Computed values

compound & space group & case & method & remark & result \\
\hline
gas-phase dissociation iPr-fmd → (CH3)2CHNCNCH(CH3)2 + H & - & parent molecule: the neutral radical of the N,N'-diisopropylformamidinato ligand & r²SCAN-D4//ωB97X-D3(BJ) & not checked against measurements & bond dissociation energy (BDE) at 0 K 1.49 eV \\
clean CoSi$_{2}$(111) surface with Si–Co–Si trilayer termination & - & surface Co atom (bonded to H and 7 Si, and to Al of the adsorbate; 0.4 Å below the adsorbate-free surface's top heavy atom) beside reacted AlHMe2 (split into CH3Al (on Co and Si), H (on Co and Si) and CH3 (on Si)), adsorbed at a surface density of 0.91 × 10¹⁴ per cm² & RPBE ΔSCF on r²SCAN+rVV10 geometries & its lab check passed, but had no case like this; other products may be lower & Co 2p3/2 chemical shift referenced to the substrate's own Co 2p3/2 line -0.04 eV \\
isolated neutral Sc–Ga diatomic system & - & most stable electronic state found, E = 0 for the dissociated atoms & scalar-relativistic PBE0 & not checked against measurements & interatomic potential at 0.2 Å 11853.9 eV; interatomic potential at 0.25 Å 7211.0 eV; interatomic potential at 0.3 Å 4657.7 eV; interatomic potential at 0.35 Å 3180.3 eV; interatomic potential at 0.4 Å 2273.4 eV; interatomic potential at 0.45 Å 1642.6 eV \\
Mo(PF)F$_{2}$(ads) → Mo(PF)F(ads) + F(ads) on the Mo(110) surface & - & - & r²SCAN+rVV10//rev-vdW-DF2 & the same calculation in rev-vdW-DF2 missed its lab check & activation energy from the adsorbed reactant 0.14 eV \\
amorphous Si$_{3}$N$_{4}$, surface groups: 4.3 NH$_{2}$/nm² + 4.3 NH/nm² & - & inhibitor layer of benzaldehyde (bound by benzaldehyde + H* → C7H7O*), 1.16 nm² supercell & HSE06-D3(BJ)//r²SCAN+rVV10 & r2SCAN+rVV10 missed its lab check on layers' densities and losses; one patch of a glass that a learned potential made; the slab has a lower form; this layer may not form & reaction energy per added molecule from 0 to 0.9 per nm² -1.19 eV; reaction energy per added molecule from 0.9 to 1.7 per nm² -1.05 eV; reaction energy per added molecule from 1.7 to 2.6 per nm² -0.89 eV; reaction energy per added molecule from 2.6 to 3.4 per nm² -0.96 eV; reaction energy per added molecule from 3.4 to 4.3 per nm² -0.90 eV; reaction energy per added molecule from 4.3 to 5.2 per nm² 0.80 eV \\
Ge-Ge bond oxidation by HO$_{2}$⁻ in water (Ge cluster model GeH(OH)$_{2}$-GeH$_{3}$) & - & stepwise oxidation mechanism, 3 additional explicit waters, etchant concentration 1 mol/L & ωB97M-V/SMD//B3LYP-D4 & this method missed its lab check & electronic energy of the pre-reaction complex with respect to the separated reactants -50.0 kJ mol⁻¹; relative electronic energy of TS1 (Ge–O bond forming, separated reactants = 0) -32.9 kJ mol⁻¹; adduct-intermediate electronic energy measured from the reactants at infinite separation -47.0 kJ mol⁻¹; electronic energy of the exit-channel complex relative to the separated-reactant asymptote -433.9 kJ mol⁻¹ \\
4H-SiC(11$\bar{2}$0) that is otherwise covered with H & - & reaction N2(g) → N2* (addition to dangling bonds; one N atom bonds to each site) at two top atoms that surface each other across a trough (bare Si and bare C), 1.07 nm² surface cell & HSE06-D3(BJ)//r²SCAN+rVV10 & not checked against measurements & overall reaction energy, from the separated reactants to the product -0.62 eV \\
beta-Ga$_{2}$O$_{3}$ & - & Fe$_{Ga}$ defect, charge 0, spin 5/2, on the Ga site with 6 O at a mean 2.00 Å, about Cs symmetry, nucleus: Ga with 4 O at 1.83 to 1.86 Å, 3.3 Å from the atom with the most spin, mean of 2 alike & HSE06 & the isotropic part lacks core polarization & smallest-magnitude principal value of the ⁶⁹Ga hyperfine tensor 3.96 MHz; middle principal value of A(⁶⁹Ga) by magnitude 4.58 MHz; largest-magnitude principal value of the ⁶⁹Ga hyperfine tensor 6.49 MHz \\
HF adsorbed on fluorinated anatase TiO2(001), with 4.7 terminal F per nm² & - & associative (non-dissociative) adsorption at 0.78 nm⁻² & RPBE-D3//r²SCAN+rVV10 & not checked against measurements; the real surface's reconstruction is left out & E$_{slab}$+ads − E$_{slab}$ − E$_{ads}$,free -0.21 eV \\
near-interface trivalent silicon (two Si back bonds, one O back bond), Hf$_{0.5}$Zr$_{0.5}$O$_{2}$/SiO$_{2}$ bilayer on Si(001) & - & 0.6 Å into the Si from interface 1, the upper (001) face of Si against SiO2, total charge 0, reaction: Si• + H2 → Si-H + H & LC-ωPBE & one path at one site in one model; the released atom ends up bonded, not free; the same calculation in HSE06 missed its lab check & energy of the reaction-path starting point relative to the neutral dangling bond and H$_{2}$ at infinite separation 0.15 eV; TS energy referenced to the separated reactants, neutral dangling bond and gas-phase H$_{2}$ 1.25 eV; energy of the reaction-path end point relative to the neutral dangling bond and H$_{2}$ at infinite separation 0.35 eV; ΔE(∞), reactants and products each at infinite separation 0.89 eV \\
Ta⁻ production from gas-phase TaI by electron attachment with I atom loss & - & - & PBE0-D3(BJ)//ωB97X-D3(BJ) & not checked against measurements; includes a large, rough spin-orbit shift; a ground state's spin is unsure; an atom's spin-orbit lowering may be too small & thermodynamic threshold energy at 0 K 2.65 eV \\
the aqueous equilibrium [Zn(H2O)6]²⁺ + C3H6NO2⁻ ⇌ [Zn(C3H6NO2)(H2O)4]⁺ + 2 H2O & - & ligand, in any protonation state: β-alaninate & ωB97M-V/SMD//B3LYP-D4 with 12 explicit outer waters & this method missed its lab check; the method's mean absolute error on like measurements is 1.8 log units & binding constant expressed as log10 K at 25 °C 5.9; standard Gibbs free energy of reaction at 25 °C -34.0 kJ mol⁻¹ \\
bare NiAl(110) & - & Si atom (in C6H18N3Si; bonded to 3 N, and to Ni of the surface) of reacted SiH(NMe2)3 (split into C6H18N3Si (on Al and Ni) and H (on Ni)), coverage 1.08 per nm² & RPBE ΔSCF on r²SCAN+rVV10 geometries & not checked against measurements; other products may be lower & core-level Si 2p3/2 binding-energy shift (relative to Si bonded to H and 3 N in gaseous SiH(NMe2)3, after adding the adsorbate-free surface's work function) -0.46 eV \\
amorphous Al2O3 with 7.2 OH per nm² & - & reaction O-H* + MoO2Cl2 → O-MoO2Cl* + HCl at a full inhibitor layer of pyrrole (bound by pyrrole + OH* → C4H4N* + H2O; 2.7 per nm²), less one molecule per cell,, 1.11 nm² cell & HSE06-D3(BJ)//r²SCAN+rVV10 & not checked against measurements; one patch of a glass that a learned potential made; the slab has a lower form & energy of the adsorbed products relative to the separated reactants -0.80 eV; overall reaction energy, separated reactants to separated products -0.27 eV \\
clean (001) surface of C54-TiSi$_{2}$ & - & reaction Hf(OtBu)4 → C16H35HfO4* + H* (by C-H scission; Hf(OtBu)4 = tetrakis(tert-butoxo)hafnium), 1.57 nm² supercell & RPBE//r²SCAN+rVV10 & r2SCAN+rVV10 missed its lab check on barriers; the slab has a lower form & E$_{TS}$ − E$_{IS}$, with the adsorbed state as initial state (IS) 1.03 eV; apparent activation energy relative to the separated reactants 1.72 eV \\
gas-phase reaction V(O)Et3 → V(O)HEt2 + C2H4 & - & - & ωB97M-V//PBE0-D3(BJ) & not checked against measurements & 298 K reaction enthalpy 118.1 kJ mol⁻¹; ΔG (298 K, 1 bar) 83 kJ mol⁻¹; ΔG (500 K, 1 bar) 57 kJ mol⁻¹; ΔG (700 K, 1 bar) 31 kJ mol⁻¹ \\
Cu segregated to the coincidence interface between Mo(001) and TiN(001) & - & areal solute density 1/0.79 nm⁻², commensurate 8:9 surface cells, θ = 45°, ε(TiN) = -0.7%, -0.7% & r2SCAN & this method missed its lab check; an idealized interface, with no sites tried inside the TiN & effect of solute on work of separation, per solute atom, Rice-Wang (positive = cohesion-enhancing, negative = embrittling), Mo-side fracture surface carrying the solute 0.74 eV; work of separation with solute minus that without, per area (solute on the Mo side of the fracture) 0.15 J/m2 \\
adsorbed cyclo[CH$_{2}$CH$_{2}$CHCHCH] on the Ni-terminated δ-Ni$_{2}$Si(100) surface (axes b < a < c) & - & - & rev-vdW-DF2 & - & minimum adsorbate–surface C–Ni distance 2.05 angstrom; largest C-C bond length inside the adsorbate 1.55 angstrom \\
gas-phase reaction Co(MeCp)(C4H6) → Co(C4H6) + MeCp & - & C4H6: butadiene & a collision-limit estimate on PBE0-D3(BJ) & not checked against measurements; a ground state's spin is unsure & log10(k∞,max/s⁻¹) at 200 °C -17.7; log10(k∞,max/s⁻¹) at 300 °C -10.8; log10(k∞,max/s⁻¹) at 400 °C -6.0 \\
gaseous CH2(SiCl3)2⁺ & - & doublet, cation of: bis(trichlorosilyl)methane & ωB97X-D3(BJ) & - & minimum Hirshfeld charge on a single Cl atom -0.01 e; highest net charge on an individual chlorine atom from Hirshfeld population analysis 0.16 e; minimum Hirshfeld charge on a single Si atom 0.39 e; highest net charge on an individual silicon atom from Hirshfeld population analysis 0.40 e; stockholder (Hirshfeld) charge on the CH$_{2}$ group -0.09 e; lowest Hirshfeld spin population among the chlorine atoms 0.00 \\
HF adsorbed on amorphous SiO2 with 4.1 F per nm² & - & coverage 0.69 per nm², intact & r²SCAN+rVV10 & one small patch, and a learned potential made the glass; the surface is metastable, as it has a lower form & slab deformation energy 0.05 eV; adsorbate distortion energy 0.01 eV; interaction energy between the deformed adsorbate and the deformed surface -0.47 eV; dispersion component of the adsorption energy from the nonlocal correlation functional -0.11 eV; ZPE change on adsorption 0.07 eV; largest harmonic wavenumber of the adsorbed species 3662 cm⁻¹ \\
MgAg2Zn & Fm-3m & r2SCAN structure & LAK + Boltzmann transport with a constant relaxation time & the same calculation in r2SCAN missed its lab check on Hall coefficients for a constant mean free path & initial slope dρ_H/dB of the ordinary Hall resistivity at 295 K (negative if electron-like) 0.187 ×10⁻¹⁰ m³/C \\
amorphous HfO2 with 6.7 OH per nm² & - & reaction [C2H3O2]* + Hf(MeCp)2Me2 → Me* + [C2H3O2]Hf(MeCp)2Me* (Hf(MeCp)2Me2 = dimethylbis(methylcyclopentadienyl)hafnium) at a full inhibitor layer of acetic acid (bound by AcOH + OH* → C2H3O2* + H2O; 6.7 per nm²), less one molecule per cell,, 1.19 nm² cell & optB88-vdW//r²SCAN+rVV10 & not checked against measurements; one patch of a glass that a learned potential made & apparent activation energy relative to the separated reactants 0.59 eV; E$_{TS}$ − E$_{IS}$, with the adsorbed state as initial state (IS) 1.64 eV; energy of the adsorbed products relative to the separated reactants 0.27 eV \\
reaction CH3* → CH2* + H* on Si-terminated ZrSi2(021) (axes c < a < b) & - & - & harmonic transition-state theory on rev-vdW-DF2 & this method missed its lab check on barriers & lg(k$_{fwd}$/s⁻¹) at 200 °C 3.0; lg(k$_{fwd}$/s⁻¹) at 300 °C 4.7; lg(k$_{fwd}$/s⁻¹) at 400 °C 5.9; log10 k$_{b}$ (s⁻¹ per site, unit coverages) at 300 °C 6.6 \\